[r2SCAN] Mg₆NbO₈ in Pmma: density = 3.99 g cm⁻³, cohesive energy per atom = 5.53 eV per atom
[HSE06] HfOS in Pnma: calculated band gap = 3.40 eV
[r2SCAN+rVV10] LiTlS₂ in I4̄2d: cell volume per atom = 23.3 Å^3/atom
[r2SCAN] Ba3Sc2IrO9 in P-3m1, (10-11) surface: specific surface energy = 1.30 J m⁻²
[HSE06+D3] SOF₂ in Pca2₁: calculated band gap = 7.16 eV
[PBEsol] Ni₆Si₂B(101̄0) surface in P6̄2m, no spin: E_vac − E_F = 5.05 eV
[r2SCAN+U, with independent particles] HfTi5O6 in P-6: optical constant k of the film at 365 nm = 2.55, real part of the film's complex refractive index at 365 nm = 1.81
[r2SCAN] LiSmBi₂ in P4/nmm: density = 8.82 g cm⁻³, signed distance to the hull of all other phases (positive above) = 17 meV/atom, N(E_F) = 0.29 per eV per atom
[r2SCAN] ZrGeO₄ in I4₁/a, temperature: 300: largest principal value of the r2SCAN BTE lattice thermal conductivity tensor at 300 K = 14.99 W/(m·K), isotopically pure average lattice thermal conductivity at 300 K (r2SCAN, BTE) = 13.47 W/(m·K), r2SCAN BTE 4ph share of heat-carrying phonon scattering at T = 300 K = 2.0 %, phonon mean free path at which the normalized cumulative κ_L reaches 0.5 (BTE with r2SCAN, T = 300 K) = 35.0 nm, κ_ph,a (300 K, r2SCAN BTE) = 14.99 W/(m·K), BTE-calculated b-direction phonon thermal conductivity κ_ph at 300 K in r2SCAN = 14.99 W/(m·K)
[r2SCAN] Gd₂MnAl₃ in P6₃/mmc: cell volume per atom = 20.5 Å^3/atom
[r2SCAN+rVV10] CsTlCdTe₂Se in Cc: cell volume per atom = 38.2 Å^3/atom
[the Bethe-Salpeter equation (on r2SCAN's bands)] Cs₂CaSnCl₆ in P4: S_1 exciton binding energy (BSE) = 0.833 eV, energy separation from S_1 to the first bright excitonic state = 0.000 meV, energy of the first non-dark singlet exciton relative to the lowest singlet = 0.000 meV, first bright exciton's total oscillator strength = 2.33 per nm³, oscillator strength of the first bright exciton along its strongest polarization direction = 7.0 per nm³, ΔE_ST = 378.2 meV
[HSE06] Ti(TeO₃)₂ in P2₁/c: calculated band gap = 4.54 eV
[r2SCAN] SnSi2O6 in C2/c: net spin moment = 0.00 Bohr magnetons per atom
[r2SCAN+rVV10] LiInSi in P6₃mc: net spin moment = 0.00 Bohr magnetons per atom
[r2SCAN+rVV10] SbBr₄(311) surface in Fd3̄m: specific surface energy = 0.09 J m⁻²